Calculations on a Bi-on-Mo substitution (Bi$_\text{Mo}$) (next to 6 S) in NbMo$_{3}$S$_{7}$Se [Pm] (substitution level 1/6) with r2SCAN+D3(BJ) yield a lattice parameter a of 5.727 Å, a b-axis lattice constant of 3.327 Å, a unit-cell parameter c of 12.33 Å, a mean dopant–neighbour distance over the 6 closest atoms of 2.649 Å and a lattice volume change on a per-atom basis of 5.742 %.
Calculations on MgPbSe$_{2}$ [R3m] with v2-sregTM yield a calculated width of the largest electronic gap close to E$_{F}$ of 0.669 eV and a calculated HOMO-LUMO energy gap ΔE$_{HL}$ of 0.669 eV.
Calculations on Li$_{2}$CaY$_{3}$S$_{6}$ [C2/m] with SG4 yield a calculated VBM–CBM gap of 0.00 eV.
With OFR2, we obtain for the neutral Zr vacancy (V$_\text{Zr}$) (next to 12 Zr) in YZr$_{11}$ [P6/mmm] (36-site supercell, μ_Zr at the Zr-rich limit) (remark: doubtful: it includes the strain energy of another functional's geometry) an E$_{f}$ of 1.33 eV.
With r2SCAN, we obtain for a neutral P vacancy (site 1 of 6) in TaNb7As2P6 [Cm] (32-atom cell, from the pure elements) an E$_{f}$ of 4.45 eV.
Calculations on Mg$_{4}$Pt$_{2}$AgPd$_{5}$ [C2/m] with MACE-MPA-0 (machine-learned potential) yield a S-wave velocity of the polycrystalline material of 2.148 km s⁻¹ and a Debye temperature Θ$_{D}$ from the average sound velocity of 283.6 K.
With HSE06, we obtain for the neutral Si vacancy (V$_\text{Si}$) (site 2 of 2) in Ba$_{2}$ZnSi$_{3}$ [Fmmm] (24-atom supercell, elemental reference states) (remark: doubtful: it includes the strain energy of another functional's geometry) an E$_{f}$ of 1.96 eV.
Calculations on InAlPAs (100) [Pmn2$_{1}$] (4.1 Å thick film) with WC (remark: doubtful: it includes the strain energy of another functional's geometry) yield a γ$_{surf}$ of 0.61 J m⁻².
Calculations on a Fe-on-S substitution (Fe$_\text{S}$) in GaS [R$\bar{3}$m] (substitution level 1/26) with HSE06 (remark: doubtful: it includes the strain energy of another functional's geometry) yield an energy of substitution of 4.28 eV.
With HISS+SOC, we obtain for the (0001) surface of Nb4W3 [R-3m] (13.0 Å film) a DOS within ~0.2 eV of E$_{F}$ of 0.614 states/eV per atom.
With r2SCAN, we obtain for Pd substituting for Pt in Pt2CuAl3 [P-4m2] (1 in 8) a lattice parameter a of 4.135 Å, a unit-cell parameter c of 5.880 Å, a mean dopant–neighbour distance over the 8 closest atoms of 2.543 Å and a lattice volume change on a per-atom basis of -0.028 %.
Calculations on a neutral Se-on-S antisite in TaPtSSe3 [P3m1] (24-atom cell) with rev-vdW-DF2 yield a DOS within ~0.4 eV of E$_{F}$ of 0.372 states/eV per atom.
Calculations on LaAgMo2O8 [I-4] with PET-OMat-S (machine-learned potential) yield an atomic volume of 14.4 A^3/atom.
With r2SCAN, we obtain for a Cd-on-Pd substitution (Cd$_\text{Pd}$) (site 2 of 3) in Pd$_{3}$Cu$_{3}$In$_{2}$ [Pmmm] (substitution level 1/12) an energy of substitution of 1.58 eV.
With HSE06, we obtain for an In-on-Ir substitution (In$_\text{Ir}$) in IrCoGe$_{4}$ [P4/mmm] (substitution level 1/4) a DOS within ~0.4 eV of E$_{F}$ of 0.271 states/eV per atom.
With MACE-MPA-0 (machine-learned potential), we obtain for a neutral Ga antisite on the B site (Ga$_\text{B}$) in a sheet of GaBNP (32-atom supercell, elemental reference states) an E$_{f}$ of 0.72 eV.
Calculations on a neutral Sb antisite on the Ca site (Sb$_\text{Ca}$) in Ca$_{4}$InSb [P4/mmm] (24-atom supercell, elemental reference states) with LDA yield an E$_{f}$ of 0.41 eV.
Calculations on Mg$_{3}$MnO$_{4}$ [Cmmm] with LDA yield a maximum atom-resolved spin moment of 4.707 μB.
Calculations on neutral H in an interstitial position (H$_\text{i}$) in Zr$_{3}$B$_{4}$ [Immm] (35-site supercell, μ_B at the B-rich limit) with HSE06 (remark: doubtful: it includes the strain energy of another functional's geometry) yield an E$_{f}$ of -0.89 eV.
Calculations on Li4Ta7Nb5O32 [P1] with PBEsol yield a S-wave velocity of the polycrystalline material of 3.023 km s⁻¹ and a Debye temperature Θ$_{D}$ from the average sound velocity of 444.6 K.
Calculations on the (110) surface of Ba4Mg5Y [P4/mmm] (11.6 Å film) with HSE06 yield a calculated VBM–CBM gap of 0.00 eV.
Calculations on the (10-10) hexagonal InPd2Ce surface [P63/mmc, hexagonal] (8.0 Å thick film) with PBEsol yield a DOS within ~0.2 eV of E$_{F}$ of 2.374 states/eV per atom, a spin polarization near the Fermi level of 63.30 % and a maximum atom-resolved spin moment of 0.890 μB.
Calculations on an Au-on-Ga substitution (Au$_\text{Ga}$) in Cr$_{2}$GaC MAX phase (substitution level 1/8) with MVS yield a DOS within ~0.4 eV of E$_{F}$ of 0.718 states/eV per atom, a spin polarization near the Fermi level of 28.61 %, a total magnetic moment per cell of 14.16 μB and a maximum atom-resolved spin moment of 1.802 μB.
Calculations on SrAuP (100) [I4$_{1}$md] (6.4 Å thick film) with r2SCAN+D3(BJ) yield a γ$_{surf}$ of 1.19 J m⁻².
With PBEsol, we obtain for Bi$_{2}$Sb$_{2}$As$_{3}$P [Cm] an E$_{f}$ of 0.02 eV/atom.
Calculations on the neutral Se vacancy (V$_\text{Se}$) in KFeSSe [P2] (cell size N$_{atoms}$ = 32) with r2SCAN yield a mean radial shift ⟨Δr⟩ of the defect's first neighbours (negative if inward) of 0.370 Å and a maximum change in position of a host atom of 0.392 Å.
In experiments on SrFeO3 (Pm-3m), the ordered moment is 2.7 μB (cubic perovskite, for Fe, 77 K, stoichiometric, helical order). Calculations on cubic perovskite SrFeO$_{3}$ with HSE06 yield a DOS within ~0.4 eV of E$_{F}$ of 0.079 states/eV per atom, a spin polarization near the Fermi level of 98.80 % and a maximum atom-resolved spin moment of 3.631 μB.
With rev-vdW-DF2, we obtain for Sb substituting for Se (next to 3 Nb) in NbMoS2Se2 [P3m1] (1 in 8) a DOS within ~0.4 eV of E$_{F}$ of 0.348 states/eV per atom.
With PBEsol, we obtain for Ti$_{2}$MnFe (110) [Fm$\bar{3}$m] (8.3 Å thick film) a γ$_{surf}$ of 2.84 J m⁻².
With GAM, we obtain for Hf$_{2}$ZrIrN (110) [Cmcm] (12.4 Å thick film) (remark: doubtful: it includes the strain energy of another functional's geometry) a γ$_{surf}$ of 2.23 J m⁻².
With RS-DDH, we obtain for a Pd-on-Cu substitution (Pd$_\text{Cu}$) in 2H delafossite CuAlO$_{2}$ (substitution level 1/8) a calculated HOMO-LUMO energy gap ΔE$_{HL}$ of 1.156 eV, a total magnetic moment per cell of 1 μB and a maximum atom-resolved spin moment of 0.434 μB.
With PBEsol, we obtain for a (110)-oriented slab of SrLa$_{2}$ (slab thickness of about 8 Å) a DOS within ~0.2 eV of E$_{F}$ of 1.643 states/eV per atom.